Ba2 Fe1 O6 Ti1 in Fm3̄m by r2SCAN+U → magnitude of the O quadrupole coupling constant 7.35 MHz, max. NQR freq. (O) 2.20 MHz
La1 Na1 O6 Se2 in P2₁/c by DFT-r2SCAN → magnitude of the La quadrupole coupling constant 38.2 MHz, max. NQR freq. (La) 8.05 MHz
C₆H₁₂N₂O₆P₂Zn₂ in P2₁/c by r2SCAN+rVV10 → magnitude of the Zn quadrupole coupling constant 15.0 MHz, max. NQR freq. (Zn) 4.17 MHz, electric field gradient V_zz at P -0.85 ×10²¹ V/m², P-site field-gradient asymmetry parameter 0.49
CsTcF6 in R-3m by DFT-r2SCAN → magnitude of the Tc quadrupole coupling constant 60.3 MHz, max. NQR freq. (Tc) 9.99 MHz, electric field gradient V_zz at F 9.81 ×10²¹ V/m², F-site field-gradient asymmetry parameter 0.60
Mo1 Ru1 Ta1 V1 in P4mm by DFT-r2SCAN → magnitude of the V quadrupole coupling constant 0.612 MHz, max. NQR freq. (V) 0.131 MHz, electric field gradient V_zz at Mo 6.39 ×10²¹ V/m², Mo-site field-gradient asymmetry parameter 0.00, magnitude of the Mo quadrupole coupling constant 3.40 MHz, max. NQR freq. (Mo) 1.02 MHz
Be1 Cs1 Dy1 Se3 in P2₁/m by r2SCAN+rVV10 → magnitude of the Be quadrupole coupling constant 0.353 MHz, max. NQR freq. (Be) 0.178 MHz
Ca1 Mg2 Zn1 in Cmcm by DFT-r2SCAN → magnitude of the Mg quadrupole coupling constant 3.65 MHz, max. NQR freq. (Mg) 1.08 MHz, electric field gradient V_zz at Zn -1.33 ×10²¹ V/m², Zn-site field-gradient asymmetry parameter 0.11, magnitude of the Zn quadrupole coupling constant 3.91 MHz, max. NQR freq. (Zn) 1.17 MHz
H2ICl2 in C2/c by r2SCAN+rVV10 → magnitude of the I quadrupole coupling constant 1895 MHz, max. NQR freq. (I) 555 MHz, electric field gradient V_zz at Cl 28.6 ×10²¹ V/m², Cl-site field-gradient asymmetry parameter 0.16, magnitude of the Cl quadrupole coupling constant 56.5 MHz, max. NQR freq. (Cl) 28.4 MHz
Mg1 Mn1 O6 Te1 in P3̄1c by r2SCAN+U → magnitude of the Mn quadrupole coupling constant 4.70 MHz, max. NQR freq. (Mn) 1.41 MHz, electric field gradient V_zz at Te 4.28 ×10²¹ V/m², Te-site field-gradient asymmetry parameter 0.02, electric field gradient V_zz at O -10.8 ×10²¹ V/m², O-site field-gradient asymmetry parameter 0.66
Ba2 La1 S6 U1 in P2₁/c by r2SCAN+rVV10 → magnitude of the La quadrupole coupling constant 8.77 MHz, max. NQR freq. (La) 1.73 MHz
Ba2 Pa1 S6 Sc1 in P2₁/c by r2SCAN+rVV10 → magnitude of the Sc quadrupole coupling constant 1.94 MHz, max. NQR freq. (Sc) 0.414 MHz, electric field gradient V_zz at Pa 1.81 ×10²¹ V/m², Pa-site field-gradient asymmetry parameter 0.96
Ga2 Pd3 Sc1 in P6₃/mmc by DFT-r2SCAN → magnitude of the Ga quadrupole coupling constant 27.5 MHz, max. NQR freq. (Ga) 13.8 MHz
Ge3 S1 Se4 Y8 in R3̄m by DFT-r2SCAN → magnitude of the S quadrupole coupling constant 1.79 MHz, max. NQR freq. (S) 0.896 MHz
NaMo3Se3 in P63/m by DFT-r2SCAN → magnitude of the Mo quadrupole coupling constant 3.47 MHz, max. NQR freq. (Mo) 0.945 MHz, electric field gradient V_zz at Se -9.09 ×10²¹ V/m², Se-site field-gradient asymmetry parameter 0.49
Be2 Cu1 Ga1 S4 in I4̄2m by DFT-r2SCAN → magnitude of the Be quadrupole coupling constant 0.133 MHz, max. NQR freq. (Be) 0.067 MHz, electric field gradient V_zz at Ga -2.89 ×10²¹ V/m², Ga-site field-gradient asymmetry parameter 0.00, magnitude of the Ga quadrupole coupling constant 12.0 MHz, max. NQR freq. (Ga) 5.98 MHz
Zr3RhPd2Zn3 in P-62m by DFT-r2SCAN → magnitude of the Zn quadrupole coupling constant 7.56 MHz, max. NQR freq. (Zn) 2.27 MHz